When a free-standing (-111) film of 10 cation layers cut from monoclinic (P21/c) Hf0.5Zr0.5O2 (Hf and Zr in alternate planes, bare) is calculated with one-shot HSE06 on r2SCAN+rVV10 orbitals and geometries (remark: not checked against measurements; the k-mesh can miss a band edge), the ionization potential (IP) at the face with the higher vacuum level is 7.59 eV, the ionization potential (IP) at the face with the lower vacuum level is 7.54 eV, the electron affinity (EA) at the higher-vacuum-level face is 2.51 eV, the electron affinity E_ea of the termination with the lower vacuum energy is 2.46 eV and the theoretical band gap (counting any surface states) is 5.08 eV.
We ran rev-vdW-DF2 on C2H6 adsorbed on Mo(110), with half a layer of O in threefold hollows (2×1) (coverage 0.89 per nm², intact) (remark: not checked against measurements) and found that its adsorbate binding energy E_b (more negative = stronger binding) is -0.27 eV.
We ran PBE0-D3(BJ) on gaseous TeMe(iBu) and found that its shortest center-to-ligand Te-C distance is 2.138 Å, its longest center-to-ligand Te-C distance is 2.156 Å, its intrinsic atomic orbital charge on the central Te is 0.26 e and its central-atom Te charge from Bader charge analysis is 0.40 e.
We ran HSE06 on r2SCAN geometries on an O atom (bonded to 2 Ga and 1 Zn; 3.28 Å from the defect) at an O vacancy holding one H (charge -1; as H on metal; the missing O was bonded to 2 Ga and 1 Zn; nearest metals Ga at 1.2 Å, Ga at 1.8 Å, Zn at 2.5 Å, Ga at 3.3 Å and Ga at 3.3 Å) in amorphous ternary oxide containing gallium and zinc in a mole ratio of 5 to 1 (remark: such values missed their lab check; a learned potential made the glass; metals trap two of the electrons, and in HSE06 such forms are almost never as stable as charge +1) and found that its C_Q(¹⁷O) is 5.96 MHz.